Computed values

Formula; Symmetry; System; Method; Density of states within about 0.4 eV of the Fermi level [states/eV per atom]
hexagonal AlV2N; P63/mmc; neutral vanadium vacancy, 32 atoms/cell; r²SCAN; 0.604